Q: What does HSE06 give for a Nb atom occupying a Sc lattice site (Nb_Sc) in discandium carbide (P3̄m1, trigonal) (1 in 18)?
A: The density of states within about 0.4 eV of the Fermi energy is 0.576 states/eV per atom.

Q: What does HSE06 give for a Mo atom occupying a Ge lattice site (Mo_Ge) (site 1 of 3) in Ge₄Ir (P3₁21, trigonal) (1 in 24)?
A: The density of states within about 0.4 eV of the Fermi energy is 0.202 states/eV per atom.

Task: estimate the optB88-vdW result for BaMg6Ag2 (P4/mmm).
Answer: density of states within about 0.4 eV of the Fermi energy 0.508 states/eV per atom

Task: estimate the PBEsol result for a neutral Zr vacancy (site 2 of 2) in Hf4Zr2C3N3 (Pmm2) (24-atom cell).
Answer: density of states within about 0.4 eV of the Fermi energy 0.140 states/eV per atom

Task: estimate the PBEsol result for a neutral Si vacancy (site 4 of 8) in GeSi4C2 (Cm) (42-atom cell).
Answer: density of states within about 0.4 eV of the Fermi energy 0.208 states/eV per atom

Q: What does TM give for C₂CaMn₂ (Fddd, orthorhombic)?
A: The density of states within about 0.4 eV of the Fermi energy is 0.549 states/eV per atom, the spin polarization near the Fermi level is -45.27 % and the maximum atom-resolved spin moment is 1.010 Bohr magnetons.

Task: estimate the r2SCAN result for Hf3Co2Cu3 (P-62m).
Answer: density of states within about 0.4 eV of the Fermi energy 0.699 states/eV per atom

Task: estimate the r2SCAN result for a Ta atom occupying a Rh lattice site (Ta_Rh) in CsCl-type InRh (3.12% Ta).
Answer: density of states within about 0.4 eV of the Fermi energy 0.440 states/eV per atom

Task: estimate the PBEsol result for a Sb atom occupying a Pd lattice site (Sb_Pd) in GePdTi (P6̄2m, hexagonal) (11.1% Sb).
Answer: density of states within about 0.4 eV of the Fermi energy 0.691 states/eV per atom

Q: What does AM05 give for Ta3Au2 (I4/mmm)?
A: The density of states within about 0.4 eV of the Fermi energy is 0.591 states/eV per atom.

Q: What does HSE03 give for Zr2S3 (P-31c)?
A: The density of states within about 0.4 eV of the Fermi energy is 0.357 states/eV per atom.

Task: estimate the r²SCAN+SOC result for AlSn₃Zr₅ (P6₃/mcm, hexagonal).
Answer: density of states within about 0.4 eV of the Fermi energy 0.620 states/eV per atom

Q: What does r2SCAN give for a Se atom occupying a P lattice site (Se_P) in PV₃ (Pm3̄n, cubic) (1 in 8)?
A: The density of states within about 0.4 eV of the Fermi energy is 0.614 states/eV per atom.

Q: What does HSE06 give for Nb₂S (C2/m, monoclinic)?
A: The density of states within about 0.4 eV of the Fermi energy is 0.440 states/eV per atom.

Task: estimate the r2SCAN result for Sr₅Tl₃ (Fmmm, orthorhombic).
Answer: density of states within about 0.4 eV of the Fermi energy 1.019 states/eV per atom

Task: estimate the mBEEF result for a Cd atom occupying an Ag lattice site (Cd_Ag) (next to 4 Ag and 8 Al) in Ag₃Al₅ (P4̄m2, tetragonal) (1 in 12).
Answer: density of states within about 0.4 eV of the Fermi energy 0.359 states/eV per atom

Q: What does r2SCAN give for a neutral Ge vacancy (next to 4 Ge, 1 Nb, 1 Si and 4 W) in NbWGe2Si2 (P4mm) (24-atom cell)?
A: The density of states within about 0.4 eV of the Fermi energy is 0.379 states/eV per atom.

Q: What does r2SCAN give for a Sb atom occupying a Cu lattice site (Sb_Cu) (site 1 of 2) in Cu₃O₄Sr (Cmmm, orthorhombic) (1 in 12)?
A: The density of states within about 0.4 eV of the Fermi energy is 0.183 states/eV per atom, the spin polarization near the Fermi level is -45.28 %, the net magnetic moment of the simulation cell (spin only) is 4.258 Bohr magnetons and the maximum atom-resolved spin moment is 0.528 Bohr magnetons.

Task: estimate the PBEsol result for In₆Ni₃Pd (P3m1, trigonal).
Answer: density of states within about 0.4 eV of the Fermi energy 0.333 states/eV per atom

Q: What does r2SCAN give for Mg3Lu3Ir2Au (P-62m)?
A: The density of states within about 0.4 eV of the Fermi energy is 0.524 states/eV per atom.

Q: What does r2SCAN give for a Mo atom occupying a Ru lattice site (Mo_Ru) in O₆Ru₂Zn (P4₂/mnm, tetragonal) (1 in 8) (remark: doubtful: the average over energy may be far from the value at the Fermi level itself, and can even change the other way)?
A: The density of states within about 0.4 eV of the Fermi energy is 0.519 states/eV per atom.

Q: What does PBEsol give for a Lu atom occupying a Mn lattice site (Lu_Mn) (next to 8 Mn) in Heusler-type trimanganese silicide (1 in 24) (remark: doubtful)?
A: The density of states within about 0.4 eV of the Fermi energy is 0.943 states/eV per atom, the spin polarization near the Fermi level is 69.14 %, the net magnetic moment of the simulation cell (spin only) is 4.238 Bohr magnetons and the maximum atom-resolved spin moment is 2.416 Bohr magnetons.

Q: What does HSE06 give for Pb substituting for Al in Ti3ZnAl2 (P4/mmm) (1 in 18)?
A: The density of states within about 0.4 eV of the Fermi energy is 0.614 states/eV per atom.

Q: What does LDA give for a Ni atom occupying a Zn lattice site (Ni_Zn) (next to 4 Al and 8 Zn) in AlZn₃ (P4/mmm, tetragonal) (1 in 24)?
A: The density of states within about 0.4 eV of the Fermi energy is 0.281 states/eV per atom.

Q: What does r2SCAN give for a neutral Ga antisite on the Pt site (Ga_Pt) (next to 2 Ga) in GaPt₃Sr₄ (Pmm2, orthorhombic) (32-atom cell)?
A: The density of states within about 0.4 eV of the Fermi energy is 0.418 states/eV per atom.

Task: estimate the r2SCAN result for a neutral S vacancy defect (Vac_S) (next to 1 Ta) in a sheet of PtS₆SnTa (27-atom cell).
Answer: density of states within about 0.4 eV of the Fermi energy 0.312 states/eV per atom

Q: What does LDA give for CS₃Sc₄ (I4/mmm, tetragonal)?
A: The density of states within about 0.4 eV of the Fermi energy is 0.317 states/eV per atom.

Task: estimate the r2SCAN result for C₄Ga₄Mo₇Ta (C2/m, monoclinic) (close pair).
Answer: density of states within about 0.4 eV of the Fermi energy 0.545 states/eV per atom and pair interaction energy (negative = attractive) -0.013 eV

Task: estimate the PBEsol result for an Ag atom occupying a Mg lattice site (Ag_Mg) in CaInMgSc (F4̄3m, cubic) (1 in 8).
Answer: density of states within about 0.4 eV of the Fermi energy 0.648 states/eV per atom

Q: What does HSE06 give for a Cu atom occupying a Co lattice site (Cu_Co) in CoP₂SrV (I4̄m2, tetragonal) (1 in 5)?
A: The density of states within about 0.4 eV of the Fermi energy is 0.244 states/eV per atom, the spin polarization near the Fermi level is 44.58 %, the net magnetic moment of the simulation cell (spin only) is 13.98 Bohr magnetons and the maximum atom-resolved spin moment is 1.729 Bohr magnetons.

Task: estimate the PBEsol result for a Ta atom occupying a Hf lattice site (Ta_Hf) in hafnium diantimonide (I4/mcm, tetragonal) (1 in 8).
Answer: density of states within about 0.4 eV of the Fermi energy 0.375 states/eV per atom

Task: estimate the HSE03 result for a neutral Sn-on-Ga antisite in Nb5GaSn2 (C2/c) (32-atom cell).
Answer: density of states within about 0.4 eV of the Fermi energy 0.503 states/eV per atom